[r²SCAN] GeSi64 in P-43m: first moment of the normalized germanium partial phonon density of states = 96 1/cm, first moment of the normalized silicon partial phonon density of states = 326 1/cm
[r²SCAN] HfO2 in Pmn21: phonon free energy Fph(50 K) = 68 meV/atom, phonon free energy Fph(100 K) = 67 meV/atom, phonon free energy Fph(200 K) = 58 meV/atom, phonon free energy Fph(298 K) = 42 meV/atom, phonon free energy Fph(600 K) = -43 meV/atom, phonon free energy Fph(1000 K) = -210 meV/atom
[r²SCAN] InBS2 in R-3m: phonon free energy Fph(50 K) = 54 meV/atom, phonon free energy Fph(100 K) = 49 meV/atom, phonon free energy Fph(200 K) = 31 meV/atom, phonon free energy Fph(298 K) = 5 meV/atom, phonon free energy Fph(600 K) = -114 meV/atom, phonon free energy Fph(1000 K) = -328 meV/atom
[r²SCAN+rVV10] Pd3P2S8 in P-3m1: one-dimensional r.m.s. amplitude of vibration of palladium atoms at 0 K = 0.041 Å, one-dimensional r.m.s. amplitude of vibration of phosphorus atoms at 0 K = 0.049 Å, one-dimensional r.m.s. amplitude of vibration of sulfur atoms at 0 K = 0.056 Å
[r²SCAN+SOC] Ag2Se in P212121, conduction electrons (remark: The undoped crystal's own electrons and holes change the coefficient by 10 μV/K or more up to 10¹⁹ per cm³ at 300 K, up to 10¹⁹ at 600 K and up to 10²⁰ at 900 K, and the second set's often at heavier doping and lower temperature too. Those values hang on the overlap, and on giving electrons and holes the same relaxation time. r2SCAN can close a real gap. HSE06 gives these bands no gap): thermopower at 600 K for a doping level of 1e+18 cm⁻³ = -36 μV/K, thermopower at 600 K for a doping level of 1e+19 cm⁻³ = -45 μV/K, thermopower at 600 K for a doping level of 1e+20 cm⁻³ = -51 μV/K
[r²SCAN+rVV10] ordered Mg0.8Cd0.2Se in P3m1, at a temperature of 300 K: single-grain lattice thermal conductivity κl (a axis, 100 nm grain) = 6.4 W m-1 K-1, lattice thermal conductivity κL of an individual 100 nm crystallite along the b axis = 6.4 W m-1 K-1, grain-interior phonon thermal conductivity parallel to c at 100 nm grain size = 1.5 W m-1 K-1
[r²SCAN] La2TiS5 in Pnma: average on-site IFC (La) = 126 N/m, average on-site IFC (Ti) = 147 N/m, average on-site IFC (S) = 109 N/m
[r²SCAN and HSE06] LiO3 in Imm2 (remark: signs depend on the cell's orientation): piezoelectric stress coefficient e15 = 0.12 C/m², piezoelectric stress coefficient e24 = -0.32 C/m², piezoelectric stress coefficient e31 = 0.12 C/m², piezoelectric stress coefficient e32 = 0.14 C/m², piezoelectric stress coefficient e33 = -0.10 C/m²
[r²SCAN+rVV10] tetradymite-type Bi2Te2Se in R-3m: one-dimensional r.m.s. amplitude of vibration of bismuth atoms at 0 K = 0.038 Å, one-dimensional r.m.s. amplitude of vibration of tellurium atoms at 0 K = 0.041 Å, one-dimensional r.m.s. amplitude of vibration of selenium atoms at 0 K = 0.046 Å
[r²SCAN] L12 Fe3Ge: average on-site IFC (Fe) = 151 N/m, average on-site IFC (Ge) = 155 N/m
[r²SCAN] Ca2(CN2)F2 in P-3m1: one-dimensional r.m.s. amplitude of vibration of calcium atoms at 0 K = 0.048 Å, one-dimensional r.m.s. amplitude of vibration of carbon atoms at 0 K = 0.058 Å, one-dimensional r.m.s. amplitude of vibration of nitrogen atoms at 0 K = 0.064 Å, one-dimensional r.m.s. amplitude of vibration of fluorine atoms at 0 K = 0.061 Å
[HSE06+SOC] CaCuScTe3 in P21/m: intrinsic conductivity per unit relaxation time (σ/τ) at T = 600 K = 0.0057 ×10¹⁸ per Ω m s, intrinsic conductivity per unit relaxation time (σ/τ) at T = 900 K = 0.096 ×10¹⁸ per Ω m s